Computed values

Within rev-vdW-DF2, scission of surface-bound IrO(CH2CHCHCH2) into surface-bound IrO and CH2CHCHCH2 on Ir(111) is found to have a Ir-C distance in the transition state (breaking bond) of 2.43 Å, a magnitude of the transition state's imaginary frequency (rigid slab) of 78 cm-1, a net Bader charge on the adsorbate in the transition state of -0.25 e and a zero-point correction to the forward barrier of -0.09 eV.